Computed values

Ti6GeSi2 (space group P-62m, #189), (10-10) surface plane, film thickness 11.9 Å / HSE06 / work function Φ 3.90 eV
HfCoNiSi3 (space group R3m), neutral Si vacancy (next to 3 Co and 1 Ni), 24-atom cell / MS0 / average DOS within approximately ±0.4 eV of the Fermi level 0.463 states/eV per atom
Pb2MgS3 (space group Immm, #71), (010) surface plane, film thickness 11.5 Å / LDA / EA 3.58 eV
Sc5YN6 (space group P4/mmm, #123), neutral Sc vacancy defect (Vac_Sc) (site 2 of 3), relative to the pure elements, supercell of 48 atoms / r²SCAN+D3(BJ)-ATM / E_f 10.26 eV